oxygen-vacancy–hydrogen complex near the interface of an amorphous HfO2 film on amorphous InGa3Zn2O8, 2.5 Å into the a-InGa3Zn2O8 from interface 1; r2SCAN (remark: one site in one model; one charge is only metastable; the glass itself may hold the carrier; the passivant doesn't stay bonded at the defect; includes a wider rearrangement of the stack; the same calculation in HSE06 missed its lab check); E(+3/+1) − EV, with EV of amorphous InGa3Zn2O8 2.10 eV
Al(CH3)2 on Al/Ni-terminated NiAl(110) with preadsorbed Cp (3.7 nm⁻²), lateral cell area: 1.64 nm²; optB88-vdW//rev-vdW-DF2 (remark: the same calculation in rev-vdW-DF2 missed its lab check on clean surfaces; an adsorbed state may be short-lived); formation energy E_f with respect to solid aluminum and gaseous CH4 and H2 0.64 eV